Computed values

Q: What does DFT-r2SCAN give for Fe7Al3 in P4/mmm?
A: The mass density is 6.35 g/cc, the energy relative to the most stable decomposition products is 45 meV atom⁻¹, the atomisation energy per atom is 4.51 eV atom⁻¹ and the total DOS at the Fermi energy is 0.50 per eV per atom.

Task: estimate the r2SCAN+rVV10 result for the La-Sn compound LaSn$_2$ in Cmcm.
Answer: mass density 7.02 g/cc, energy relative to the most stable decomposition products 35 meV atom⁻¹, atomisation energy per atom 4.45 eV atom⁻¹ and total DOS at the Fermi energy 0.53 per eV per atom

Task: estimate the revTPSS result for the La-Ag-In compound La$_2$AgIn$_8$ in P4/mmm.
Answer: mass density 7.80 g/cc and total DOS at the Fermi energy 0.39 per eV per atom

Q: What does r2SCAN+rVV10 give for yttrium copper antimonide (Y$_2$CuSb$_4$) in P4/nmm?
A: The mass density is 7.02 g/cc, the energy relative to the most stable decomposition products is 54 meV atom⁻¹, the atomisation energy per atom is 4.19 eV atom⁻¹ and the total DOS at the Fermi energy is 0.32 per eV per atom.

Task: estimate the r2SCAN+U+rVV10 result for calcium cobalt manganese oxide (Ca$_3$CoMnO$_6$) in C2/c.
Answer: mass density 4.37 g/cc and energy relative to the most stable decomposition products -31 meV atom⁻¹

Task: estimate the DFT-r2SCAN result for barium palladium arsenide (BaPdAs$_2$) in Cmcm.
Answer: mass density 6.92 g/cc, energy relative to the most stable decomposition products -18 meV atom⁻¹, atomisation energy per atom 3.89 eV atom⁻¹ and total DOS at the Fermi energy 0.30 per eV per atom

Q: What does DFT-r2SCAN give for BaP3 in C2/m?
A: The mass density is 3.82 g/cc, the energy relative to the most stable decomposition products is -33 meV atom⁻¹ and the atomisation energy per atom is 3.89 eV atom⁻¹.

Task: estimate the DFT-r2SCAN result for Heusler Pd$_2$MnGe.
Answer: mass density 9.53 g/cc, energy relative to the most stable decomposition products 63 meV atom⁻¹, atomisation energy per atom 4.25 eV atom⁻¹ and total DOS at the Fermi energy 0.41 per eV per atom